DFT results

* BaMgInSn2 (I-4m2, tetragonal): r2SCAN (ρλ)_max (worst transport axis) 38.5 ×10⁻¹⁶ Ω m²
* Ta6MoIr (I4/mmm, tetragonal): r2SCAN (ρλ)_max (worst transport axis) 18.6 ×10⁻¹⁶ Ω m²
* Y2Ni3AlSi4 (P-4m2, tetragonal): r2SCAN (ρλ)_max (worst transport axis) 37.3 ×10⁻¹⁶ Ω m²
* CaNi2Ga2 (I4/mmm, tetragonal): r2SCAN (ρλ)_max (worst transport axis) 15.8 ×10⁻¹⁶ Ω m²